DFT results

Within HSE06-D3(BJ)//r²SCAN+rVV10, the reaction Ga* + 3 F* + 2 HI(g) → GaFI2(g) + 2 HF(g) at the added Ga atom (originally bonded to 6 F) on GaF3(01-12) + 1 GaF3 unit (surface area of 2.01 nm² per cell) (remark: r2SCAN+rVV10 missed its lab check on which materials etch) is found to have an overall reaction energy, normalised to the number of atoms removed of 1.10 eV.
The F_O-Sc_Hf complex in hafnium oxide (HfO2) [Pca2_1, no. 29] (+1 charge state, spin-1/2, at the O site with 3 Hf neighbors at an average distance of 2.10 Å, near-C1 symmetry) was studied in DD-PBE0 on HSE06 geometries (remark: a lower, rearranged state exists; the electron may be partly the host's own), where its net spin magnetization summed over all F sites equals 0.00 electrons, its net spin magnetization summed over all Hf sites equals -0.03 electrons, its net spin magnetization summed over all O sites equals 1.04 electrons and its net spin magnetization summed over all Sc sites equals -0.01 electrons.
The reaction P=O + HCl → P(Cl)-OH of one molecule with one P=O bond in BPSG dielectric containing three boron and two phosphorus atoms per 14 silicon atoms (represented by Si28B6P4O75) (at one 1.45 Å bond picked as typical, with the attacked P bonded to O at 1.45, O at 1.56, O at 1.56 and O at 1.58 Å, and the double bond's O to 1 P, before the molecule comes) was studied in r²SCAN+rVV10 (remark: the glass is a bond-switching model), where its net charge on the attacked P by Bader partitioning equals 3.77 e and its atoms-in-molecules (AIM) charge of the double bond's oxygen equals -1.47 e.
Within RPBE at r²SCAN's lattice, Be on B's site next to interstitial H in cubic BAs [F-43m] (charge 0, Cs symmetry) is found to have a defect bond length d_H-Be from a single-k-point calculation in the 64-site supercell of 1.381 Å.
Within DFT-r2SCAN, a regular Al atom (as a self-trapping site) near the interface of amorphous Al2O3 on amorphous InGa3Zn2O8 (1.8 Å into the amorphous Al2O3 from interface 1, at a site bonded to 4 O, Fermi level at the VBM of amorphous InGa3Zn2O8) (remark: one site in one model; not checked against measurements) is found to have a formation energy from the neutral site as built, charge 0 of 0.00 eV.
Within r²SCAN on HSE06 geometries, Hf on Al's site next to a vacancy of Al in θ-Al2O3 [C2/m] (charge 0, spin 1, on the Al site with 4 O at a mean 1.77 Å and the Al site with 4 O at a mean 1.77 Å, about Cs symmetry, nucleus: O with 2 Al at 1.79 to 1.89 Å, with the most spin, mean of 2 alike) (remark: the ground state is unsure; in a test radical the isotropic part was over 25% off the all-electron value) is found to have a Fermi contact hyperfine coupling a_iso of ¹⁷O of -49.8 MHz and a ¹⁷O dipolar hyperfine coupling T (A∥ = a_iso + 2T) of -59.8 MHz.
a Ga dangling bond back-bonded to three N atoms near the interface of SiO2 on the polar faces of GaN (0.7 Å into the GaN from interface 1, the Ga face, (0001), of GaN against SiO2, total charge 0, reaction: Ga• + HF → Ga-F + H) was studied in RPBE (remark: one path at one site in one model; not checked against measurements), where its reaction energy ΔE_r with non-interacting reactants and non-interacting products equals 1.18 eV.
Within LAK with a full core hole on r²SCAN geometries, an O atom (neighbours Zn at 2.02 Å (which has 5 O), Zn at 2.13 Å (5 O), In at 2.17 Å (5 O), In at 2.19 Å (5 O); 2.45 Å from the defect) at an O vacancy (charge 0; the missing O was bonded to 2 In and 3 Zn; nearest metals Zn at 2.0 Å, In at 2.0 Å, Zn at 2.1 Å, In at 2.2 Å and Zn at 2.5 Å) in amorphous In-Zn oxide (In:Zn = 1:2) (1 eV broadening, energy scale calibrated to ZnO's measured peak) (remark: not checked against measurements; a learned potential made the glass; it may ionize in a larger cell) is found to have a cross section at the 1st of 2 maxima in the O K-edge NEXAFS spectrum of 1.00 Mb and an absolute height of the 2nd of 2 peaks in the oxygen K-edge absorption spectrum of 0.69 Mb.
Within r²SCAN+rVV10, Zn on the Ga site at the 180° domain boundary on the (21-30) plane in wurtzite GaN (IDB* inversion domain boundary, kinks every 2½ unit cells, wall step by motion of these kinks, defect charge -1, 1 defect per 87 Å² of wall) is found to have a d_min(Zn) at the lowest-energy domain-wall site of 1.98 Å, a net atomic charge of Zn from Bader analysis, most stable site at the DW of 1.11 e, a distance from Zn to its nearest bonded neighbour in the preferred domain of 2.01 Å and a QTAIM (Bader) net charge of Zn in its favored domain of 1.12 e.
Within ωB97X-D3(BJ), the gas-phase abstraction Cu(P(CH3)3)(acac) + CH3 → Cu(P(CH2)(CH3)2)(acac) + CH4 (acac: acetylacetonate) is found to have a d(C-H) for the reacting bond of reactant 1 of 1.10 Å, a C-H Mayer BO (reacting bond, reactant 1) of 0.94, a Cu partial charge in the first reactant (Hirshfeld scheme) of 0.29 e and a Hirshfeld charge of the reaction-site C atom in the first reactant of -0.17 e.
Within optB88-vdW//rev-vdW-DF2, Al(CH3CH(CH2)CH3)3 adsorbed on Al/Sc-terminated Al3Sc(111) precovered with 5.4 I per nm² (in-plane cell area 2.03 nm²) (remark: the same calculation in rev-vdW-DF2 missed its lab check on clean surfaces) is found to have an adsorption energy, with more negative values meaning stronger binding of -1.06 eV.
Within DFT-r2SCAN, Ag at the symmetric [1-100] tilt grain boundary with (11-22) boundary plane in hcp Ru (0.95 nm² per solute atom) (remark: not checked against measurements; the host has moments that may be an artifact) is found to have an E_seg^FS (substitutional site in bulk Ru → as-cleaved surface site, negative = bound) of -2.17 eV.
Within PBE0-D3(BJ)//ωB97X-D3(BJ), the gas-phase dissociative ionization e⁻ + PdMe2(PMe3) → PdMe2⁺ + PMe3 + 2 e⁻ (remark: not checked against measurements) is found to have a thermochemical threshold at 0 K of 9.52 eV.
Within ωB97M-V/SMD//B3LYP-D4, aqueous-phase Si–Br bond cleavage by H2O in a Si(SiH3)3–Br cluster representing silicon after halogen etching (6 additional explicit water molecules, pure water, associative mechanism) (remark: this method missed its lab check) is found to have a relative Gibbs energy of the pre-reactive complex (25 °C, separated reactants as zero) of 22.7 kJ/mol, a relative Gibbs energy of the intermediate adduct (25 °C, separated reactants taken as zero) of 6.1 kJ/mol, a Gibbs free energy ΔG at 25 °C of the second transition state, in which the Si–Br bond breaks and H is transferred, referenced to infinitely separated reactants of 6.2 kJ/mol and a relative free energy of the product complex (PC) at 25 °C, with the sum of the isolated reactants set to zero of -8.9 kJ/mol.
oxygen-deficient Hf0.5Zr0.5O2 in the antipolar Pbca phase, with 3.12% of oxygen sites empty and no charge compensation (Hf16Zr16O62 SQS supercell, one configuration, matched to the polar phase's (001) plane at -2% biaxial strain, own lowest-energy orientation) was studied in DFT-r2SCAN (remark: not checked against measurements), where its shortest lattice parameter of the pseudocubic cell equals 4.951 Å, its median of the three pseudocubic lattice parameters equals 5.156 Å and its longest pseudocubic lattice constant equals 5.250 Å.
Within DFT-PBEsol, S diffusion along the coincidence interface of Cu(111) with Ta-terminated trigonal Ta2N(0001) (13:9 coincidence cell, rotation angle 13.9°, Ta2N strained by -1.2% and -1.2%) (remark: the same calculation in r2SCAN missed its lab check; an idealized interface) is found to have an activation energy for migration of the S–vacancy pair on Cu sites along [-101] of 1.62 eV and an activation energy for migration of the S–vacancy pair on Cu sites along [1-21] of 1.62 eV.
A Hf atom (in C8H25HfN4; bonded to 4 N, and to O of the surface) of reacted Hf(NMe2)4 (turned into C8H25HfN4 (with H from the slab, on O)) on hydroxylated ZnO(10-10) surface of wurtzite with 3.0 terminal OH, 3.0 bridging OH and 3.0 H2O molecules per nm² (adsorption density 0.75 nm⁻²) was studied in HSE06 ΔSCF on r²SCAN+rVV10 geometries (remark: not checked against measurements; other products may be lower; less sure for a transition metal in a compound), where its Hf 4f7/2 binding energy shift relative to Hf bonded to 4 N in gas-phase Hf(NMe2)4 equals 0.00 eV.
the reaction Si2H6* + I* → SiH3SiH2* + HI* on Si-terminated Mo3Si(110) precovered with 5.9 I per nm² (1.35 nm² cell) was studied in rev-vdW-DF2 (remark: the barrier may be too high, as the path starts above the reactants' lowest state; the layer rearranges into a higher form than its reference, and a lower one may exist), where its TS Si···H distance (bond cleavage) equals 2.06 Å, its transition-state H–I distance for the bond being formed equals 1.90 Å, its magnitude of the TS imaginary frequency with the slab atoms held fixed equals 515 cm^-1, its net atomic Bader charges summed over the adsorbate in the transition state equals -0.43 e and its ZPE correction to the forward barrier equals -0.11 eV.
Within ωB97M-V/C-PCM//B3LYP-D4, the aqueous cleavage of the Si-N bond of SiF3-N(CH3)2 (a cluster model of SiCN) by H3PO4 (3 further explicit waters, etchant at 1 mol/L, associative path) (remark: this method missed its lab check; another path, with a much lower barrier, may be taken instead; rough, as its top isn't a saddle; ωB97M-V's Si-N barriers are far below those from measured etch rates) is found to have a Gibbs energy of activation at 25 °C taken as the largest increase from the reactants or any preceding minimum of 70.8 kJ/mol and a log10 k (Eyring, per bond, k in s⁻¹, 25 °C, 1 M etchant) of 0.4.
Sn substituting for Al at the Σ5 (310)[001] symmetric tilt grain boundary in θ-CuAl2 (2.2 solute atoms/nm²) was studied in r²SCAN + Landauer transport (remark: this method missed its lab check on pure metals' clean boundaries; may include another fault beside the boundary; may not be converged), where its excess specific resistance relative to the clean boundary equals 0.042 fΩ m², its area-specific resistance equals 0.544 fΩ m², its mean electron reflectivity equals 33.5 % and its Landauer conductance divided by cross-sectional area equals 0.6153 ×10¹⁵ S/m².
The Fe_Ga-Li_Ga complex in wurtzite GaN [P6_3mc, no. 186] (charge +1, spin 3, about Cs symmetry, nucleus: Ga with 4 N at 1.93 to 1.95 Å, 5.57 Å from the atom with the most spin, mean of 2 alike) was studied in DFT-HSE06 (remark: may be spin-contaminated; the isotropic part lacks core polarization), where its ⁶⁹Ga isotropic hyperfine coupling equals -17.6 MHz and its b(⁶⁹Ga) (axial hf term, A∥ = a + 2b) equals 0.30 MHz.
Within LAK on r²SCAN geometries, a Zn atom (bonded to 4 O at 1.91 to 2.05 Å) in amorphous oxide with a metal composition of In:Ga:Zn = 1:1:4 (undefected host, quenched structure no. 5) (remark: such values missed their lab check; a learned potential made the glass) is found to have a ⁶⁷Zn quadrupolar coupling constant C_Q of -17.1 MHz.
The reaction GeH3C4H9(g) → GeH2C4H9* + H* (dissociative adsorption) at facing atoms of two dimer rows (bare Si and bare Si) on clean (001) surface of silicon with 2×1 periodicity (A = 2.36 nm² per surface cell) was studied in rev-vdW-DF2//r²SCAN+rVV10 (remark: not checked against measurements), where its adsorption energy prior to reaction, negative for binding equals -0.80 eV and its reaction energy ΔE, separated reactants → product equals -2.07 eV.
a regular Si-O bond near the interface of Si4O5N2 on Si(001) (1.4 Å into the amorphous Si4O5N2 from interface 1, total charge 0, reaction: among the atoms of Si-O + HF, a step that breaks F-H and forms Si-F and O-H) was studied in r²SCAN+rVV10 + transition-state theory with a kT/h prefactor (remark: one path at one site in one model; a more direct path may be much lower; not checked against measurements), where its log10(k_f/s⁻¹) with zero-point energy correction at 125 °C equals -7.2, its log10(k_f/s⁻¹) with zero-point energy correction at 400 °C equals 1.2, its log10 of the backward rate constant in s⁻¹, including ZPE correction, at 125 °C equals -1.0 and its log10 of the backward rate constant in s⁻¹, including ZPE correction, at 400 °C equals 4.9.
Within DFT-r2SCAN, an O atom (bonded to 4 In; 3.91 Å from the defect) at an O vacancy (charge +2; the missing O was bonded to 2 In and 2 Zn; nearest metals In at 2.1 Å, In at 2.2 Å, Zn at 2.4 Å, Zn at 2.7 Å and Zn at 3.3 Å) in a-In-Zn-O (cation ratio In:Zn = 1:1) (remark: such values missed their lab check; a learned potential made the glass; the sign means little, as η is near 1) is found to have a ¹⁷O quadrupole coupling C_Q (eQV_zz/h) of 1.83 MHz and a η (EFG) of 0.99.
Within r²SCAN+rVV10, one N2 molecule in amorphous-phase Nb2O5 (at one cell's bottleneck, in a ring of 7 Nb and 7 O atoms, centred 2 Å from the nearest atom of the undisturbed glass, closest contact N to O 2.38 Å) (remark: a learned potential made the glass; bonds of the glass change; a lower path may be missing) is found to have a jump length across the barrier of 1.9 Å, a max net atomic shift over the hop (glass atoms only) of 1.9 Å, a single-jump E_a from the less stable side (coarser settings) of 0.18 eV and a single-hop migration barrier from the deeper site (coarser settings) of 1.90 eV.
Within r²SCAN on HSE06 geometries, the N_O-Sb_Sn complex in rutile SnO2 (charge +1, spin 1/2, about Cs symmetry, nucleus: Sn with 5 O at 2.04 to 2.13 Å and 1 N at 2.14 Å, 2.14 Å from the atom with the most spin) is found to have a N↑ − N↓ in the atom's Voronoi cell of -0.007 electrons.
Ti diffusion along the coincidence interface of Mo(001) with TiN(001) (8:9 coincidence cell, rotation angle 45°, TiN strained by -0.7% and -0.7%) was studied in DFT-PBEsol (remark: the same calculation in r2SCAN missed its lab check; an idealized interface), where its segregation energy referenced to the solute's lowest-energy site in bulk Mo (negative values favor segregation) equals -0.22 eV.
Within DD-RSH-CAM, Ce_Mo in 2H-MoTe2 [P6_3/mmc, no. 194] (remark: less sure for a partly filled d or f shell; a charge may not be stable; not checked against measurements) is found to have a (0/-1) CTL above the VBM of 0.26 eV and a (0/-1) CTL below the CBM of 0.88 eV.
Within PBE0-D3(BJ)/SMD//B3LYP-D4, the aqueous cleavage of the Si-N bond of the silicon-rich nitride cluster model Si(SiH3)2(NH2)-NHSiH3 by HF2⁻ (3 extra explicit H2O, [etchant] = 1 M, associative pathway) (remark: this method missed its lab check; the change with temperature is unreliable; probably overstates the barrier, as another protonated group would leave first; ωB97M-V's Si-N barriers are far below those from measured etch rates) is found to have a log10 k (Eyring, per bond, k in s⁻¹, 80 °C, 1 M etchant) of 4.2.
B migration by the interstitial mechanism in TiSi2 [Cmcm] (on the way B takes a site of Si and pushes that atom out) was studied in PBEsol on rescaled r²SCAN geometries (remark: not checked against measurements; one hop wasn't confirmed by a DFT saddle, so a barrier may be higher; reaching this path from the most stable site may cost more), where its classical migration barrier in the [001] direction (no zero-point correction) equals 1.30 eV and its ZPE-corrected migration barrier in the [001] direction (ZPE from r2SCAN) equals 1.26 eV.
Within r²SCAN+rVV10 + harmonic transition-state theory on rescaled r²SCAN geometries and vibrations, O migration by the interstitial mechanism in NbN [P-6m2] (in the slowest direction, within the (001) plane) (remark: not checked against measurements; a lower path may have been missed; most of the impurity would be trapped at vacancies, so a measured diffusivity would be lower) is found to have a log10 diffusivity (m²/s, T = 100 °C) of -61.3, a log10 diffusivity (m²/s, T = 400 °C) of -36.5, a log10 diffusivity (m²/s, T = 800 °C) of -25.0, an Arrhenius activation energy E_a of diffusion at 400 °C of 4.13 eV and a log₁₀[D₀/(m² s⁻¹)] at 400 °C of -5.6.